DFT results

PET-OMAD-S (machine-learned potential) predicts that a neutral missing Sn atom (v_Sn) (site 2 of 2) in Sn2Si6C7Ge (space group Cm) (32-atom supercell, elemental reference states) has a formation energy of 4.29 eV. BEEF-vdW predicts that a neutral missing Ag atom (v_Ag) in AuAgBiSe3 (space group P21/m) (24-atom supercell, elemental reference states) (remark: doubtful: it includes the strain energy of another functional's geometry) has a formation energy of 0.03 eV. r2SCAN gives a neutral S vacancy (next to 2 Ag and 3 Cr) in Ag2Cr3TaS8 (space group P2/m) (28-atom cell, from the pure elements) (remark: not the ground state) a formation energy of 2.39 eV. HSE06 predicts that neutral antisite Ag on the Cs sublattice (Ag_Cs) in Cs2LuAgCl6 (space group Fm-3m) (40-atom supercell, elemental reference states) (remark: doubtful: it includes the strain energy of another functional's geometry) has a formation energy of 3.86 eV. AM05 predicts that neutral antisite Al on the Ga sublattice (Al_Ga) (site 2 of 2) in Ga3AlAs4 (space group Pmm2) (32-atom supercell, elemental reference states) (remark: doubtful: it includes the strain energy of another functional's geometry) has a formation energy of -0.14 eV. PET-OMat-S (machine-learned potential) gives neutral antisite In on the Fe sublattice (In_Fe) in FeNi2InC (space group P4/mmm) (30-atom supercell, elemental reference states) (remark: not the ground state) a formation energy of 3.54 eV. rVV10 predicts that neutral H at an interstitial site (H_i) in Sb6Se4Te5 (space group P-1) (30-atom supercell, elemental reference states) has a formation energy of 0.79 eV. rMS-RPBEl predicts that a neutral missing Ni atom (v_Ni) in Ni2Si3 (space group P63/mmc) (silicon-rich, 40 atoms/cell) (remark: doubtful: it includes the strain energy of another functional's geometry) has a formation energy of 1.29 eV. r2SCAN+rVV10 gives a neutral Sc-on-Pt antisite in Sc4Pt2PdAg (space group R-3m) (32-atom cell, from the pure elements) a formation energy of 3.53 eV. rVV10 predicts that neutral H at an interstitial site (H_i) in TiPtSe3Te (space group P3m1) (24-atom supercell, elemental reference states) has a formation energy of 0.84 eV. PBEsol gives a neutral missing S atom (v_S) (next to 1 Sr and 3 Y) in SrCaY4S8 (space group R3m) (28-atom supercell, elemental reference states) a formation energy of 4.69 eV. LDA predicts that a neutral Al-on-Cr antisite (site 1 of 4) in Zr3Cr8Al (space group P3m1) (36-atom cell, from the pure elements) (remark: doubtful: it includes the strain energy of another functional's geometry) has a formation energy of -0.69 eV.